Sn$_{2}$IrRhBa [P4/nmm], neutral Sn-on-Rh antisite defect, 30-atom cell, from the pure elements
functional: r²SCAN
defect formation energy: 1.1 eV

CaLiAs [P4/nmm], neutral Ca-on-Li antisite defect, 24-atom cell, from the pure elements
functional: PET-OMat-S (machine-learned potential)
defect formation energy: 1.2 eV

IrNb$_{8}$ [Fmmm], neutral Ir vacancy, 36-atom cell, Nb-rich
functional: r²SCAN
defect formation energy: 3.2 eV

Fe13Ir3 [P4/mmm], neutral Ir vacancy (site 2 of 3), 32-atom cell, Ir-rich
functional: r²SCAN
defect formation energy: 2.8 eV